Calculated properties

Crystal  Space group  System  Method  Remark  Result
CoCrP₂ (0 1 0) surface  P2₁/m, monoclinic  10.7 Å thick layer  DFT-LDA  -  density of electronic states g(E) within roughly 0.2 eV on either side of the Fermi level 0.809 states/eV per atom; spin polarization near the Fermi level 3.43 %; largest atomic spin magnetic moment 1.176 μB
ordered Zr₀.₅Ti₀.₅Si₂ (1 0 0) surface  Pmma, orthorhombic  10.8 Å thick layer  HSE06 hybrid DFT  -  density of electronic states g(E) within roughly 0.2 eV on either side of the Fermi level 0.263 states/eV per atom
Ta₂VFe  Fm3̄m, cubic  -  HSE06 hybrid DFT  -  density of electronic states g(E) within roughly 0.2 eV on either side of the Fermi level 0.872 states/eV per atom; mean Fermi velocity ⟨vF⟩ 3.266 10⁵ m/s
CoB (1 1 0) surface  I4₁/amd, tetragonal  6.2 Å thick layer  DFT-LDA  -  density of electronic states g(E) within roughly 0.2 eV on either side of the Fermi level 0.681 states/eV per atom
Ir₃Sn₄  R3̄m, rhombohedral  -  rev-vdW-DF2  -  density of electronic states g(E) within roughly 0.2 eV on either side of the Fermi level 0.416 states/eV per atom
SrMgPdAg (112̄0) surface  R3m, rhombohedral  11.5 Å thick layer  r2SCAN meta-GGA  -  density of electronic states g(E) within roughly 0.2 eV on either side of the Fermi level 0.424 states/eV per atom
AlB2-type YB₂ (101̄1) surface  P6/mmm, hexagonal  15.9 Å thick layer  DFT-LDA  -  density of electronic states g(E) within roughly 0.2 eV on either side of the Fermi level 0.327 states/eV per atom
Se (1 1 0) surface  Cmcm, orthorhombic  8.7 Å thick layer  HSE06 hybrid DFT  doubtful  density of electronic states g(E) within roughly 0.2 eV on either side of the Fermi level 0.314 states/eV per atom